DFT-PBEsol predicts that a bismuth-for-selenium substitution (BiSe) in a sheet of MgPSe₃ (substituted fraction x = 1/24) has a net spin magnetisation per cell of 1 μ_B and a highest spin moment of any atom of 0.229 μ_B.

DFT (r2SCAN) gives a tungsten-for-niobium substitution (WNb) in Cr₂TaNbC₄ (space group #166) (substituted fraction x = 1/4) (remark: doubtful: the cells may differ in a second way, such as a distortion that only some of them made, so their differences needn't come from the stated change) a net spin magnetisation per cell of 16.95 μ_B.